Calculated properties

Formula; Case; Theory; Remark; Result
hydrogenated amorphous silicon carbonitride (SiCN:H) with 21% H (modelled as Si46N32C26H28); reaction Si-H + H2 → Si-H + H2 of one molecule with one Si-H bond, at one 1.49 Å bond picked as typical, with the attacked Si bonded to 1 H, 2 N and 1 C, and the leaving H to 1 Si, with the molecule beside it, before it reacts; r2SCAN+rVV10; the glass is a bond-switching model; "Si(attacked)–H(leaving) distance 1.49 Å; Si–H attack distance (target atom to the attacking atom of the molecule) 4.44 Å; H(attacking)–H(transferred) distance 0.75 Å; d(H_leaving–H_transferred) 2.98 Å"
a-Si:H (10% H, H12Si108 cell); reaction Si-H + HBr → Si-Br + H2 of one molecule with one Si-H bond, at one 1.5 Å bond picked for a low product, with the attacked Si bonded to 1 H and 3 Si, and the leaving H to 1 Si, with the molecule beside it, before it reacts; r2SCAN+rVV10; a learned potential made the glass; "Si(attacked)–H(leaving) distance 1.48 Å; distance of the molecule's bromine atom from the attacked silicon atom 3.97 Å; Br(molecule)–H(transferred) distance 1.46 Å; d(H_leaving–H_transferred) 2.49 Å"